First-principles data

amorphous In-Ga-Zn oxide (In:Ga:Zn = 1:2:1), O atom (bonded to 1 In, 1 Ga and 1 Zn; 2.73 Å from the defect) at an O vacancy holding one H (charge -1; as H on metal; the missing O was bonded to 1 In, 1 Ga and 1 Zn; nearest metals Ga at 1.8 Å, Zn at 2.1 Å, In at 2.6 Å, Zn at 3.0 Å and Ga at 3.2 Å) by r2SCAN (remark: such values missed their lab check; a learned potential made the glass; it may ionize in a larger cell; metals trap two of the electrons, and in HSE06 such forms are almost never as stable as charge +1) -> ¹⁷O QCC (C_Q) 4.86 MHz, η_Q 0.40
BiSbTe3 (P2/m), Be on Bi's site, an ordered alloy by DD-RSH-CAM -> nearest-neighbour Be–Te distance, charge state -1 2.39 Å, Be dopant offset from the lattice site at q = -1 1.09 Å